First-principles data

Zr6Ti12TaSbO40 [P2] by r2SCAN => rigidity modulus 79 GPa, E 207 GPa
MnCo7As23S [P1] by r2SCAN => rigidity modulus 93 GPa, E 219 GPa
geikielite (MgTiO3) [R-3] by r2SCAN => rigidity modulus 95 GPa, E 242 GPa
Ba6Y6RhPd24Zn8 [Pm-3m] by r2SCAN => rigidity modulus 34 GPa, E 91 GPa
Y2O3 [R-3c] by PBEsol => rigidity modulus 64 GPa, E 169 GPa; vs observed: Y2O3 (Ia-3): shear modulus 67 GPa; Y2O3 (cubic, Ia-3): Young's modulus 165 GPa (ceramic)
KNbTe2 [P21/m] by r2SCAN+rVV10 => rigidity modulus 23 GPa, E 60 GPa
MgZn2Be2Te5 [C2] by r2SCAN => rigidity modulus 27 GPa, E 68 GPa
Sr2Ca2Be3(SO4)F12 [P-4m2] by r2SCAN => rigidity modulus 24 GPa, E 65 GPa
MgGeP2 [P41212] by r2SCAN => rigidity modulus 24 GPa, E 64 GPa
Sc3Al2 [P42/mnm] by PBEsol => rigidity modulus 50 GPa, E 123 GPa
Sr4PtO6 [R-3c] by PBEsol => rigidity modulus 53 GPa, E 136 GPa
CsTbMnS3 [Cmcm] by r2SCAN+rVV10 => rigidity modulus 21 GPa, E 52 GPa
BeThSiO5 [P21/c] by r2SCAN => rigidity modulus 80 GPa, E 206 GPa
BaTi3Sb4 [Fmmm] by r2SCAN+rVV10 => rigidity modulus 38 GPa, E 94 GPa
ZrGeSb [P4/nmm] by r2SCAN => rigidity modulus 79 GPa, E 190 GPa
PdPt3Sc4O14 [R-3m] by PBEsol => rigidity modulus 109 GPa, E 281 GPa
BaCrP [P4/nmm] by r2SCAN+rVV10 => rigidity modulus 13 GPa, E 32 GPa
ScHf3Pt4Sn4 [P-43m] by r2SCAN => rigidity modulus 59 GPa, E 155 GPa
LiBiSe2 [C2/c] by r2SCAN+rVV10 => rigidity modulus 24 GPa, E 61 GPa
Zr9SiTe15 [P3m1] by r2SCAN => rigidity modulus 19 GPa, E 47 GPa
Ba2SrAgAsTe2 [P63/mmc] by r2SCAN+rVV10 => rigidity modulus 25 GPa, E 63 GPa
GeF2 [P212121] by r2SCAN => rigidity modulus 7 GPa, E 17 GPa
ZrNi8InGa6 [P4/mmm] by r2SCAN+rVV10 => rigidity modulus 64 GPa, E 171 GPa
Cr2Ti2O7 [Pc] by r2SCAN+U => rigidity modulus 102 GPa, E 264 GPa
OsSi2P4 [Cm] by r2SCAN => rigidity modulus 110 GPa, E 265 GPa
InWO4 [Cmmm] by r2SCAN+U => rigidity modulus 92 GPa, E 241 GPa
Rb3TeF [Pm-3m] by r2SCAN+rVV10 => rigidity modulus 14 GPa, E 35 GPa
NiAl2O4 spinel by r2SCAN => rigidity modulus 66 GPa, E 180 GPa
Mn3WN4 [Pmn21] by r2SCAN => rigidity modulus 44 GPa, E 120 GPa
InHf2S4 [P2/m] by r2SCAN+rVV10 => rigidity modulus 26 GPa, E 63 GPa
La2O2(SO4) [C2/c] by r2SCAN => rigidity modulus 41 GPa, E 110 GPa
CsSc12Te15 [P-62m] by r2SCAN+rVV10 => rigidity modulus 15 GPa, E 38 GPa